Calculated properties

zinc oxide (space group R-3m), fixed NiO cell / PBE (remark: doubtful) / direction-averaged hole mass mh (harmonic mean) 0.749 m_0; vs experimental value: unstrained ZnO (wurtzite, P63mc): hole mass = 0.59 m_e